First-principles data

With DFT-HSE06, we obtain for O₆PuRhSr (space group #163) a calculated bandgap of 1.8 eV.
Calculations on ordered Hf₀.₂₅Zr₀.₇₅W₂ (space group #160) with DFT-r2SCAN yield a modulus of elasticity in shear of 94.8 GPa, a Young's modulus of 249 GPa, a Poisson's ratio ν of 0.32, a crystal density of 14.4 g/cm³, a bulk modulus under hydrostatic loading of 225 GPa and an elastic anisotropy (universal index) of 0.07.